First-principles data

At the r2SCAN molecular dynamics level, one impact of a neutral 50 eV Ar atom on CH₃-terminated Si(111) (impinging along the normal, aimed 0.1 Å from the highest Si, with the line 0.96 Å from an H atom 2.3 Å over the top and 0.99 Å from an H atom 2.3 Å over the top, surface at 0 K) (remark: one trajectory, not a mean) shows a maximum recoil energy of any H target atom of 2.92 eV.